DFT results

Task: estimate the PBEsol result for the (11-20) facet of hexagonal AlTiSiN (P63mc) (thickness t = 4.2 Å) (remark: doubtful: the cells may differ in a second way, such as a distortion that only some of them made, so their differences needn't come from the stated change).
Answer: surface energy 1.1 J/m2

Task: estimate the PBEsol result for the (10-10) facet of hexagonal intermetallic Nb2Mn3Al (P63/mmc) (thickness t = 12.5 Å).
Answer: density of states within about 0.2 eV of the Fermi level 1.231 states/eV per atom and spin polarisation near the Fermi level 31.79 %

Q: What does LDA give for Cd substituting for Ga in tetragonal magnesium rhodium gallium boride (Mg2Rh5GaB2) (P4/mbm) (1 in every 4 substituted) (remark: doubtful: it includes the strain energy of another functional's geometry)?
A: The substitution energy is 1.8 eV.

Task: estimate the PBEsol result for tetragonal intermetallic Zr4NiZn3 (P4/mmm).
Answer: bulk modulus 124 GPa

Q: What does PBEsol+DMFT give for Fe substituting for Co (site 4 of 4) in rhombohedral intermetallic Co7Cu (R-3m) (14.3% Fe substitution)?
A: The largest lasting moment of a d shell in the paramagnet is 1.873 μB and the largest instantaneous moment of a d shell is 2.422 μB.

Q: What does r2SCAN+rVV10 give for the (001) facet of orthorhombic lead sesquioxide (Pb2O3) (Pnma) (thickness t = 11.7 Å) (remark: doubtful: the cells may differ in a second way, such as a distortion that only some of them made, so their differences needn't come from the stated change)?
A: The surface energy is 0.9 J/m2.

Q: What does HSE06 give for the (100) facet of tetragonal intermetallic La3CoBi (I4/mcm) (thickness t = 3.7 Å)?
A: The work function is 2.2 eV.

Q: What does HSE06 give for Ga substituting for Al in orthorhombic AlB2P3 (Pmm2) (1 in every 8 substituted) (remark: doubtful: the cell isn't fully relaxed)?
A: The substitution energy is 0.2 eV.

Task: estimate the HSE06 result for the (101) facet of tetragonal intermetallic Nb5Al3 (I4/mcm) (thickness t = 9.1 Å) (remark: doubtful: it includes the strain energy of another functional's geometry).
Answer: surface energy 2.3 J/m2

Task: estimate the PBEsol result for a neutral vacancy on the S sublattice (site 2 of 2) in triclinic Y6BiAs2S3 (P-1) (36-atom supercell).
Answer: density of states within about 0.4 eV of the Fermi level 0.352 states/eV per atom

Q: What does PET-OMAD-S (machine-learned potential) give for monoclinic intermetallic V10CuAu (C2/m)?
A: The bulk modulus is 180 GPa.

Task: estimate the HSE06 result for the (010) surface of HfMnO4 (P2/c) (5.1 Å film) (remark: not the ground state).
Answer: theoretical band gap 2.8 eV

Q: What does r2SCAN-L give for a neutral Ni antisite on the Ir site in rhombohedral intermetallic IrRh2NiAl4 (R-3m) (32-atom supercell)?
A: The density of states within about 0.4 eV of the Fermi level is 0.491 states/eV per atom.

Task: estimate the r2SCAN result for the (010) surface of Y2Fe2CSn2 (C2/m) (8.1 Å film).
Answer: density of states within about 0.2 eV of the Fermi level 0.542 states/eV per atom, spin polarisation near the Fermi level 10.41 % and largest spin moment on one atom 2.424 μB

Task: estimate the PET-OMat-S (machine-learned potential) result for monoclinic intermetallic Cu4Ag4Al (Cm).
Answer: shear modulus (Hill average) 28.07 GPa, Young's modulus (Hill average) 77.47 GPa, highest zone-centre vibration of the computed cell 237.9 cm⁻¹, Poisson's ratio (Hill average) 0.380, longitudinal speed of sound in a polycrystal 4.048 km/s and transverse speed of sound in a polycrystal 1.780 km/s

Q: What does AM05 give for rhombohedral gold chromium telluride (AuCrTe2) (R-3m)?
A: The density of states within about 0.2 eV of the Fermi level is 0.168 states/eV per atom, the mean Fermi velocity is 3.397 10⁵ m/s, the spin polarisation near the Fermi level is 78.11 % and the largest spin moment on one atom is 3.088 μB.